Calculated properties

Within r2SCAN meta-GGA, Sr2CaIrO6 (I4/m) is found to have a magnitude of the Ir spin magnetic moment with spin-orbit coupling of 1.10 μ_B and a magnitude of the O spin magnetic moment with spin-orbit coupling of 0.15 μ_B.

Within r²SCAN+U, Li2MnSnO4 (I-4m2) is found to have a magnitude of the Mn spin magnetic moment with spin-orbit coupling of 4.17 μ_B.

YbPd2Sn (Fm-3m) was studied in r2SCAN meta-GGA, where its magnitude of the Yb spin magnetic moment with spin-orbit coupling equals 0.29 μ_B and its total spin moment M_spin with spin–orbit coupling (SOC) equals 0.28 μB per formula unit.

Ba2PtAmO6 (C2/m) was studied in r2SCAN meta-GGA, where its magnitude of the Am spin magnetic moment with spin-orbit coupling equals 4.31 μ_B.

UPCl10 (P-1) was studied in r²SCAN+rVV10, where its magnitude of the U spin magnetic moment with spin-orbit coupling equals 0.99 μ_B and its total spin moment M_spin with spin–orbit coupling (SOC) equals 0.93 μB per formula unit.

RbSnVCl6 (P312) was studied in r²SCAN+U+rVV10, where its magnitude of the V spin magnetic moment with spin-orbit coupling equals 1.79 μ_B and its total spin moment M_spin with spin–orbit coupling (SOC) equals 2.00 μB per formula unit.

Within r²SCAN+U, USiO4 (I41/amd) is found to have a magnitude of the U spin magnetic moment with spin-orbit coupling of 1.57 μ_B.

Within r²SCAN+rVV10, Cu2SbBr6 (C2/m) is found to have a magnitude of the Cu spin magnetic moment with spin-orbit coupling of 0.29 μ_B and a total spin moment M_spin with spin–orbit coupling (SOC) of 0.97 μB per formula unit.

Within r2SCAN meta-GGA, V2Pd9Sn (P4/mmm) is found to have a magnitude of the V spin magnetic moment with spin-orbit coupling of 1.68 μ_B.

Within r2SCAN meta-GGA, W3MnB3 (Cmcm) is found to have a magnitude of the Mn spin magnetic moment with spin-orbit coupling of 1.85 μ_B and a total spin moment M_spin with spin–orbit coupling (SOC) of 1.89 μB per formula unit.

HfTiZn4 (F-43m) was studied in r2SCAN meta-GGA, where its magnitude of the Hf spin magnetic moment with spin-orbit coupling equals 0.44 μ_B, its magnitude of the Ti spin magnetic moment with spin-orbit coupling equals 1.41 μ_B and its total spin moment M_spin with spin–orbit coupling (SOC) equals 2.60 μB per formula unit.

Within r2SCAN meta-GGA, BaRhIrCu (R3m) is found to have a magnitude of the Rh spin magnetic moment with spin-orbit coupling of 0.50 μ_B, a magnitude of the Ir spin magnetic moment with spin-orbit coupling of 0.47 μ_B and a total spin moment M_spin with spin–orbit coupling (SOC) of 0.92 μB per formula unit.

NiIn2Te4 (P1) was studied in r²SCAN+rVV10, where its magnitude of the Ni spin magnetic moment with spin-orbit coupling equals 1.17 μ_B.

Within r²SCAN+rVV10, CsCeThTe6 (Amm2) is found to have a magnitude of the Ce spin magnetic moment with spin-orbit coupling of 0.74 μ_B and a total spin moment M_spin with spin–orbit coupling (SOC) of 0.52 μB per formula unit.

YHfFe10 (Pmmm) was studied in r2SCAN meta-GGA, where its magnitude of the Y spin magnetic moment with spin-orbit coupling equals 0.34 μ_B, its magnitude of the Hf spin magnetic moment with spin-orbit coupling equals 0.52 μ_B and its total spin moment M_spin with spin–orbit coupling (SOC) equals 23.79 μB per formula unit.

BaMnAm2S5 (I4/mcm) was studied in r2SCAN meta-GGA, where its magnitude of the Mn spin magnetic moment with spin-orbit coupling equals 3.84 μ_B, its magnitude of the Am spin magnetic moment with spin-orbit coupling equals 5.78 μ_B and its total spin moment M_spin with spin–orbit coupling (SOC) equals 16.68 μB per formula unit.